Calculated properties

compound & case & functional & remark & result \\
\hline
NMe3 adsorbed on β-Si3N4(0001) with 6.0 NH2 and 6.0 NH per nm² & adsorbed as the whole molecule, 0.67 per square nanometre & r2SCAN+rVV10 & not checked against measurements & adsorption energy (negative if bound) -0.39 eV \\
Ni(iPr-amd)2 adsorbed on Si-terminated NiSi2(111) & iPr-amd: N,N'-diisopropylacetamidinate & rev-vdW-DF2 & this method missed its lab check & adsorption energy (negative if bound) -3.14 eV; formation energy (against Ni(s), CH4(g), NH3(g) and H2(g)) 11.85 eV \\
HfCl$_4$ on hydroxylated α-cristobalite SiO$_2$(101) with 4.9 Q3 silanols per nm² & adsorbed as the whole molecule, 0.61 per square nanometre & RPA@PBEsol//r2SCAN+rVV10 & not checked against measurements & adsorption energy (negative if bound) -0.96 eV \\
N2 adsorbed on Si-terminated CoSi2(111) precovered with 16.1 Si per nm² & 1.12 nm² cell & RPBE//rev-vdW-DF2 & the same calculation in rev-vdW-DF2 missed its lab check on clean surfaces & adsorption energy (negative if bound) 0.05 eV; change in adsorption energy from the clean surface (positive if weaker) 0.01 eV \\